Calculated properties

Formula  Symmetry  Case  Functional  Remark  Result
WMoSe$_{2}$S$_{2}$  P$\bar{6}$m2  2/2 SL  GFN1-xTB (tight binding)  doubtful: it relaxed to a cell whose proportions differ from the given one's by over 8%  elastic constant C33 90.31 GPa; elastic constant C44 12.03 GPa; highest zone-centre vibration of the computed cell 398.0 cm⁻¹; Poisson's ratio (Hill average) 0.251
AlBNAs  P3m1  -  DFT (PBE)  -  elastic constant C33 330.2 GPa; elastic constant C44 69.78 GPa; highest zone-centre vibration of the computed cell 829.9 cm⁻¹
CdHgZn2S2Se2  P3m1  1 + 1 superlattice  DFT (PBEsol)  -  elastic constant C33 114.0 GPa; elastic constant C44 17.61 GPa; Poisson's ratio (Hill average) 0.348; longitudinal speed of sound in a polycrystal 3.938 km/s; transverse speed of sound in a polycrystal 1.901 km/s; elastic Debye temperature 221.3 K
Sn$_{2}$S$_{2}$TeSe  P3m1  1/1 SL  PBE+D3(BJ)  -  elastic constant C33 31.43 GPa; elastic constant C44 9.39 GPa
MoTeSe  R3m  -  optB88-vdW  -  elastic constant C33 44.58 GPa; elastic constant C44 12.97 GPa; highest zone-centre vibration of the computed cell 301.7 cm⁻¹; Poisson's ratio (Hill average) 0.248